At the DFT-r2SCAN level, HfMgRh2 (Fm-3m) shows a mean ε2 of the transitions between bands from 800 to 2500 nm of 52.8, a mean absorption of a small sphere in water from 700 to 1350 nm of 4.4 μm² per μm³ and a mean absorption of a small sphere in water from 400 to 700 nm of 21.0 μm² per μm³. At the DFT-r2SCAN level, As4Be4CaK (Cmmm) shows a mean ε2 of the transitions between bands from 800 to 2500 nm of 1.5, a mean absorption of a small sphere in water from 700 to 1350 nm of 21.6 μm² per μm³ and a mean absorption of a small sphere in water from 400 to 700 nm of 2.5 μm² per μm³. According to DFT-r2SCAN, L21 InPt2Sc has a mean ε2 of the transitions between bands from 800 to 2500 nm of 38.1, a mean absorption of a small sphere in water from 700 to 1350 nm of 2.9 μm² per μm³ and a mean absorption of a small sphere in water from 400 to 700 nm of 28.3 μm² per μm³.